- Cs₂Sr₉Te₉ (cesium strontium telluride) [No. 139]: r²SCAN+rVV10 highest magnetic moment on any atom 0.05 μB, magnetisation μ0M 0.01 T, abs((N_↑ − N_↓)/(N_↑ + N_↓)) at EF 60 %
- LiTi₂Cl₆ (lithium titanium chloride) [No. 146], element: Ti: PBEsol+U+V (U and V by linear response) largest magnetic moment on any atom calculated with PBEsol+U+V 1.49 μB
- Cs2SnI2Cl2 [Fmm2]: HSEsol calculated bandgap energy 2.07 eV [experimental value: Cs2SnI2Cl2 (I4/mmm): optical gap 2.62 eV (powder, diffuse reflectance)]
- CaSc₂F₈ (calcium scandium fluoride) [No. 21]: HSE ΔEf -4.08 eV/atom